Computed values

* SnMnF4 in I41md, No. 109: r²SCAN+U+rVV10 calculated band gap 3.62 eV